## amorphous In-Zn oxide (In:Zn = 5:1), O atom (neighbours Zn at 1.93 Å (which has 4 O), In at 2.12 Å (6 O), In at 2.15 Å (6 O), Zn at 2.16 Å (5 O)), defect-free, quenched sample 7, 1 eV broadening, energy scale calibrated to ZnO's measured peak
r2SCAN with a full core hole results
remark: not checked against measurements; a learned potential made the glass
O K-edge absorption intensity at the top of peak 1 of 3 (as a cross section): 0.93 Mb
O K-edge XAS intensity at the top of peak 2 of 3 (as a cross section): 0.73 Mb
oxygen K-edge X-ray absorption cross section at peak 3 of 3: 0.74 Mb

## bare wurtzite ZnO(10-10), Cl atom (bonded to 2 Zn of the surface; Cl-surface Zn 2.25 to 2.47 Å) of the adsorbed product of the step TiCl3* → TiCl2* + Cl* (earlier: TiCl4 dissociates at its bond to Cl), coverage 0.75 per nm²
PBEsol ΔSCF on r2SCAN+rVV10 geometries results
remark: not checked against measurements; the product may have lower forms
Cl 2p3/2 binding energy shift relative to Cl bonded to Ti in gas-phase TiCl4: -1.52 eV

## an O vacancy near the interface of orthorhombic HfO2(100) on amorphous SiO2, 1.9 Å into the amorphous SiO2 from interface 1, at a site bonded to 2 Si
TASK results
remark: one site in one model; one charge is only metastable; the same calculation in HSE06 missed its lab check
E_t − E_V (+1/0, o-HfO2): -0.02 eV

## amorphous InGaZnO_x (In/Ga/Zn molar ratio 3/1/2), In atom (bonded to 6 O; 3.53 Å from the defect) at an O vacancy with one H 2.8 Å away (charge -1; as H on metal; the missing O was bonded to 1 In, 1 Ga and 2 Zn; the metals nearest to the vacant site are Ga at 1.5 Å, In at 1.8 Å, Zn at 2.7 Å, Zn at 2.9 Å and Zn at 3.0 Å)
HSE06 on r2SCAN geometries results
remark: such values missed their lab check, which had only other elements; a learned potential made the glass; it may ionize in a larger cell; metals trap two of the electrons, and in HSE06 such forms are almost never as stable as charge +1
¹¹⁵In quadrupolar coupling constant C_Q: -192 MHz

## clean TiN(100) surface, surface Ti atom (bonded to 5 N, and to C of the adsorbate; 0.1 Å above the adsorbate-free surface's top heavy atom) beside the adsorbed product of the step GaMe3 → GaMe2* + Me*, 0.86 nm⁻² coverage
RPBE ΔSCF on r2SCAN+rVV10 geometries results
remark: its lab check passed, but had no case like this; the program warned about the relaxation's electronic state; the product may have lower forms
Ti 2p3/2 chemical shift referenced to the substrate's own Ti 2p3/2 line: 0.30 eV

## interstitial O near the a-Al2O3/a-In3GaZn2O8 interface, 1.4 Å into amorphous Al2O3 from interface 2, bonded to 1 Al + 2 O at charge +2 and to 3 Al + 1 In at charge -2
DFT-HSE06 results
remark: one site in one model; includes a wider rearrangement of the stack; this method missed its lab check
(0/-2) charge transition level above the a-In3GaZn2O8 VBM: 1.44 eV
CTL (0/-2) depth below the a-In3GaZn2O8 CBM: 0.82 eV
(0/-2) charge transition level above the a-Al2O3 VBM: 1.88 eV
CTL (0/-2) depth below the a-Al2O3 CBM: 3.55 eV

## CHCHCCHC on η2-CuAl(001), Al/Cu termination, axes chosen so that b < c < a
rev-vdW-DF2 results
minimum bond length from adsorbed-species carbon to surface aluminum: 1.98 Å
minimum bond length from adsorbed-species carbon to surface copper: 2.07 Å
max. C-C bond length (adsorbate): 1.44 Å
longest carbon-hydrogen bond length in the adsorbate: 1.11 Å

## amorphous InGaZnO_x (In/Ga/Zn molar ratio 3/2/1), H atom (neighbours Ga at 1.59 Å (which has 4 O), Ga at 1.96 Å (3 O); nearest O at 2.49 and 2.53 Å) at an O vacancy holding one H (charge -1; as H on metal; the missing O was bonded to 2 In and 2 Ga; nearest metals Ga at 1.6 Å, In at 2.1 Å, Ga at 2.2 Å, In at 2.8 Å and Zn at 3.4 Å)
DFT-r2SCAN results
remark: such values missed their lab check, which had only other elements; a learned potential made the glass; it may ionize in a larger cell; metals trap two of the electrons, and in HSE06 such forms are almost never as stable as charge +1
²H quadrupole coupling constant C_Q: 0.077 MHz
η (EFG): 0.18

## amorphous In-Zn mixed oxide with a molar In-to-Zn ratio of 1:3, O atom (bonded to 4 Zn; 2.56 Å from the defect) at an O vacancy holding two H (charge 0; as two H on metals; the missing O was bonded to 1 In and 3 Zn; nearest metals In at 2.0 Å, Zn at 2.1 Å, Zn at 2.1 Å, Zn at 2.3 Å and In at 3.3 Å)
HSE06 on r2SCAN geometries results
remark: such values missed their lab check; a learned potential made the glass
nuclear quadrupole coupling constant C_Q of ¹⁷O: 2.34 MHz

## amorphous Al2O3 between TaN(001) electrodes, Al atom (bonded to 4 O at 1.75 to 1.85 Å; 3.4 Å into the amorphous Al2O3 from the electrode's outer plane) in a stack
PBEsol ΔSCF on r2SCAN geometries results
remark: atoms' shifts narrowly missed their lab check; one small model of the interface; the stack has a lower, rebuilt form; the oxide's binding energies are probably too high
Al 2p XPS peak position in binding energy (E_F = 0, calibrated to one measured peak): 76.15 eV

## vapor-phase conversion of Pt(CH3)2(CO) and N2O to PtO(CH3)2(CO) and N2 via oxygen transfer
PBE0-D3(BJ)//ωB97X-D3(BJ) results
remark: the same calculation in ωB97M-V missed its lab check on activation energies; a lower saddle may exist; a far lower saddle may exist
activation enthalpy at 298 K relative to the separated reactants on the singlet surface: 152.4 kJ/mol

## monoclinic HfO2 (space group P2_1/c), nickel interstitial (Ni_i), net spin moment: 0 μB for charge 0, 1 μB for charge -1
DFT-r2SCAN results
remark: one charge is never the lowest (negative U); one charge would lose its carrier to a band; this method missed its lab check
(0/-) thermodynamic transition level above the valence band edge: 4.62 eV
(0/-) thermodynamic transition level below the conduction band edge: -0.04 eV